{"compound": "KLaBiFeO6", "space_group": "C2/c", "method": "r2SCAN+U", "magnetic moment [Bohr magnetons per atom]": 0.00}
{"compound": "potassium hexafluorotantalate (KTaF₆)", "space_group": "R-3m", "method": "r2SCAN0", "magnetic moment [Bohr magnetons per atom]": 0.00}